wolfram (Im-3m), (100) surface, unreconstructed surface by PBEsol (remark: not checked against measurements) → electron work function 4.22 eV; vs experiment: work function = 4.5 eV ((100) face, clean surface, generally accepted value)